[r²SCAN] Pt11CuO16 (P-42m) (remark: the magnetic order is undecided): magnetic moment = 0.0 μB/atom
[PBE] InS (indium monosulfide) (C2/c): magnetic moment = 0.0 μB/atom
[r²SCAN] RuSrRbO4 (P4/nmm): magnetic moment = 0.0 μB/atom
[PBE] HgAgSI (Pmma): magnetic moment = 0.0 μB/atom
[r²SCAN] La2ReO6 (P21/c) (remark: the magnetic order is undecided): magnetic moment = 0.1 μB/atom
[PBE] ZrSm2N3 (P-3m1) (remark: 4f moments left out): magnetic moment = 0.0 μB/atom
[PBE] WLuBa2O6 (Fm-3m): magnetic moment = 0.0 μB/atom
[r2SCAN+rVV10] CuKBrCl2 (I4/mcm): magnetic moment = 0.0 μB/atom
[r²SCAN] Sn3NiSr (I4mm): magnetic moment = 0.0 μB/atom
[r2SCAN+rVV10] CuTe2Cl (P21212): magnetic moment = 0.0 μB/atom
[r²SCAN] Au2LuNaCl6 (P-1): magnetic moment = 0.0 μB/atom
[r2SCAN+rVV10] Bi3NF6 (Pbcm): magnetic moment = 0.0 μB/atom
[r²SCAN] ZrHfN3 (C2/m): magnetic moment = 0.0 μB/atom
[r2SCAN+U+rVV10] MnCs2I4 (Pnma): magnetic moment = 0.0 μB/atom
[r2SCAN0] calcite-type gallium borate (R-3c): magnetic moment = 0.0 μB/atom
[HSE06] Lu2Pb2O5 (P21/m): magnetic moment = 0.0 μB/atom
[r2SCAN+U] Tl3MnF5 (P63/mcm): magnetic moment = 0.0 μB/atom
[r2SCAN+rVV10] Cr2CuNaSe4 (R3m) (remark: the magnetic order is undecided): magnetic moment = 0.0 μB/atom
[r²SCAN] Co4LaKAs4 (P4/mmm) (remark: the magnetic order is undecided): magnetic moment = 0.0 μB/atom
[r2SCANh] WMgN2 (P63/mmc): magnetic moment = 0.0 μB/atom
[r²SCAN] Eu6TeO12 (R-3): magnetic moment = 1.9 μB/atom
[PBE] defect chalcopyrite manganese gallium selenide: magnetic moment = 0.0 μB/atom
[r²SCAN] NaSr4N2I3 (R-3m): magnetic moment = 0.0 μB/atom
[PBE] Mg2NCl (magnesium nitride chloride) (R-3m): magnetic moment = 0.0 μB/atom
[r²SCAN] CeLa2As3 (I4/mmm) (remark: the magnetic order is undecided): magnetic moment = 0.2 μB/atom
[r²SCAN] NiLiSi (P4/nmm): magnetic moment = 0.0 μB/atom
[r²SCAN] CsLuCd2Te4 (P3m1): magnetic moment = 0.0 μB/atom
[r²SCAN] Ni3SnP6 (Pmma): magnetic moment = 0.0 μB/atom
[r2SCAN+U] FeNa2TeO6 (C2): magnetic moment = 0.3 μB/atom
[r²SCAN] Ca2Cu3GaSb (P63/mmc): magnetic moment = 0.0 μB/atom
[rev-vdW-DF2] S2O3Cl4 (P3): magnetic moment = 0.0 μB/atom
[r2SCAN+U] Fe2LaBaO6 (P4/mmm): magnetic moment = 0.0 μB/atom